Calculated properties

Task: estimate the transition-state theory on HSE06-D3(BJ)//r2SCAN+rVV10 result for the reaction MoOCl3* + H2 → MoHOCl2* + HCl on amorphous Al2O3 at 7.2 OH per nm² with surface O-MoOCl3* formed via O-H* + MoOCl4 → O-MoOCl3* + HCl (1.11 nm² cell, gas at 10 Pa) (remark: not checked against measurements; one patch of a glass that a learned potential made; the slab has a lower form).
Answer: log10 of the site-normalised net rate (s⁻¹) at 150 °C, parallel reactions not considered -9.6, log10 of the site-normalised net rate (s⁻¹) at 250 °C, parallel reactions not considered -7.3, log10 of the site-normalised net rate (s⁻¹) at 350 °C, parallel reactions not considered -5.7 and log10 of the site-normalised net rate (s⁻¹) at 450 °C, parallel reactions not considered -4.6

Task: estimate the transition-state theory on r2SCAN+rVV10 result for the reaction [C5H13O2Si]* + Mo(PhEt)2 → [C5H13O2Si]Mo(PhEt)* + PhEt (Mo(PhEt)2 = bis(ethylbenzene)molybdenum) at a full inhibitor layer of trimethoxy(propyl)silane (bound by Si(nPr)(OMe)3 + H* → SiC5H13O2* + CH4O; 2.8 per nm²) on a-SiO2 with an OH site density of 4.1 sites/nm² (1.45 nm² cell, gas at 10 Pa) (remark: not checked against measurements; from a constrained structure, not a true saddle; one patch of a glass that a learned potential made; the slab has a lower form; with estimated vibrations).
Answer: log10 of the site-normalised net rate (s⁻¹) at 150 °C, parallel reactions not considered -29.3, log10 of the site-normalised net rate (s⁻¹) at 250 °C, parallel reactions not considered -24.0 and log10 of the site-normalised net rate (s⁻¹) at 350 °C, parallel reactions not considered -20.5